| formula | functional | remark | decadic logarithm of the forward rate coefficient in s⁻¹ at 200 °C | decadic logarithm of the forward rate coefficient in s⁻¹ at 300 °C | decadic logarithm of the forward rate coefficient in s⁻¹ at 400 °C | log10 of the reverse reaction rate per site in s⁻¹ at unit coverages and 300 °C | log10 of the probability of reaction per surface impingement from the gas at 300 °C |
|---|---|---|---|---|---|---|---|
| *BH2Cl → *BH2 + *Cl over Rh(211) | harmonic transition-state theory on r2SCAN+rVV10//rev-vdW-DF2 | the same calculation in rev-vdW-DF2 missed its lab check on barriers; the slab's lower magnetic state isn't used | 10.1 | 10.6 | 11.0 | 3.0 | 0.0 |